First-principles data

crystal & case & method & remark & result \\
\hline
amorphous phase of In-Ga-Zn-O with 10:1:1 cation stoichiometry & O atom (bonded to 4 In at 2.18 to 2.31 Å), defect-free quenched configuration #5 & LAK on r2SCAN geometries & such values missed their lab check; a learned potential made the glass & C_Q(¹⁷O) 2.94 MHz \\
amorphous phase of In-Ga-Zn-O with 3:1:2 cation stoichiometry & O atom (bonded to 2 In and 1 Ga; 3.80 Å from the defect) at an O vacancy holding one H (charge -1; as H on metal; the missing O was bonded to 1 In and 3 Zn; nearest metals Zn at 1.7 Å, Zn at 1.9 Å, In at 2.0 Å, Zn at 2.1 Å and Zn at 3.3 Å) & r²SCAN & such values missed their lab check; a learned potential made the glass; it may ionize in a larger cell; metals trap two of the electrons, and in HSE06 such forms are almost never as stable as charge +1 & C_Q(¹⁷O) 4.70 MHz; asymmetry η$_Q$ of the quadrupole coupling tensor 0.45 \\
amorphous phase of In-Ga-Zn-O with 2:3:1 cation stoichiometry & O atom (bonded to 3 Ga; 3.78 Å from the defect) at interstitial H (charge -1; as a hydroxyl; nearest metals Ga at 2.4 Å, Zn at 2.6 Å, In at 2.8 Å, Ga at 3.0 Å and Ga at 3.1 Å) & HSE06 on r2SCAN geometries & such values missed their lab check; a learned potential made the glass; metals trap two of the electrons, and in HSE06 such forms are almost never as stable as charge +1; includes a lasting rearrangement of the glass & C_Q(¹⁷O) 5.67 MHz \\
amorphous gallium-zinc oxide (1:1 Ga:Zn) & O atom (bonded to 3 Ga; 3.16 Å from the defect) at an O vacancy (charge 0; the missing O was bonded to 1 Ga and 2 Zn; nearest metals Ga at 1.5 Å, Zn at 1.6 Å, Zn at 1.7 Å, Zn at 3.5 Å and Zn at 3.6 Å) & r²SCAN & such values missed their lab check; a learned potential made the glass & C_Q(¹⁷O) 5.88 MHz; asymmetry η$_Q$ of the quadrupole coupling tensor 0.59 \\